First-principles data

LDA predicts that orthorhombic YB (Cmcm, no. 63) has a D(E) averaged from about 0.2 eV below to about 0.2 eV above EF of 0.653 states/eV per atom and a mean Fermi velocity ⟨vF⟩ of 4.001 10⁵ m/s.
SevenNet-0 (machine-learned potential) gives tetragonal Zr2Nb5 (I4/mmm, no. 139) a min. optical phonon freq. at Γ (imag. as negative) of 36.83 1/cm.
GGA-PBEsol predicts that In2MoWN6 (R3) has a transverse sound velocity vt of the polycrystalline aggregate of 2.872 km s⁻¹ and a Debye characteristic temperature from elastic data of 418.3 K.
GGA-PBEsol predicts that rhombohedral AgZnIn2 (R-3m, no. 166) (biaxial ε∥ = -2.4%, (0001) plane) has a D(E) averaged from about 0.2 eV below to about 0.2 eV above EF of 0.314 states/eV per atom, a mean Fermi velocity ⟨vF⟩ of 9.452 10⁵ m/s, a strain-induced change in total energy of 6.838 meV/atom and a mean in-plane normal stress in the tension-positive convention of -2.465 GPa.
GGA-PBEsol predicts that CuCo2Ni (I-4m2) has a bulk modulus B of 217 GPa.
mBEEF gives orthorhombic SnSiGe2 (Pmc2_1, no. 26) a calculated band-gap energy of 0.20 eV.
LDA gives tetragonal CdHfF6 (P4/mmm, no. 123) (biaxial ε∥ = -1.5%, (001) plane) a strain-induced change in total energy of 7.541 meV/atom and a mean in-plane normal stress in the tension-positive convention of -4.366 GPa.
HSE03 gives chalcopyrite silver aluminium diselenide (I-42d, no. 122) ([001] axis strained uniaxially by +1%) a calculated band-gap energy of 2.12 eV. Experiment gives unstrained AgAlSe2 (chalcopyrite, I-42d) a band gap of 2.55 eV.